Calculated properties

1. In-Ga-Zn oxide (amorphous, 1:4:1 metal atomic ratio), Ga atom (bonded to 4 O; 2.54 Å from the defect) at an O vacancy holding two H (charge +2; as one H on metal and a hydroxyl; the missing O was bonded to 3 Ga; nearest metals Ga at 1.5 Å, Zn at 2.9 Å, Ga at 3.0 Å, Ga at 3.0 Å and Ga at 3.0 Å): r²SCAN (remark: such values missed their lab check; a learned potential made the glass; includes a lasting rearrangement of the glass) gallium-71 quadrupolar coupling C_Q 33.0 MHz, EFG asymmetry parameter η 0.79